compound & system & theory & remark & Bader charge on the reacting H atom in the transition state [e] & Bader charge on the reacting Hf atom in the transition state [e] \\
\hline
OH-terminated amorphous HfO₂ (6.7 OH nm⁻²) & reaction O-H* + Hf(OiPr)4 → O-Hf(OiPr)3* + iPrOH (Hf(OiPr)4 = tetraisopropoxohafnium) at a full inhibitor layer of (dimethylamino)trimethylsilane (bound by SiMe3(NMe2) + H* → SiC3H9* + C2H7N; 2.5 per nm²), cell footprint 1.19 nm² & r²SCAN+rVV10 & a surface atom is drawn up, over an unknown barrier; one patch of a glass that a learned potential made & 0.62 & 2.68 \\